DFT results

HISS run on cubic diamond (C), native carbon interstitial, total spin moment of 1 μB in the +1 charge state and 0 μB in the 0 charge state (remark: the spin is unsure; may be a broken-symmetry spin state; this method missed its lab check) finished: E(+/0) - E_VBM = 1.25 eV, E_CBM - E(+/0) = 4.77 eV